Computed values

Compound, Symmetry, System, Method, Result, experimental value
Ti2GeO6, P42/mnm, "(001) surface, 17.6 Å film", r2SCAN+D3(BJ)-ATM, surface energy σ 2.21 J/m^2, -
Ga2GeS, I-42d, -, HSE06, effective mass of electrons 0.09 m₀, -
LaNbO4, Cmc21, -, HSE06, theoretical density 6.024 g/cm3; average nearest-neighbor distance ⟨dNN⟩ 2.007 Å; a-axis length 3.923 Å; length of lattice vector b 14.68 Å; c 5.663 Å; average distance d_avg from Nb to the 6 nearest atoms 1.985 Å, "LaNbO4 (monoclinic, C2/c): density = 5.906 g/cm³ (powder, X-ray density, XRD unit cell)"
CaZn2AlSi, I-4m2, "neutral Ca vacancy, 25-atom cell, from the pure elements", PBEsol, energy of formation 2.92 eV, -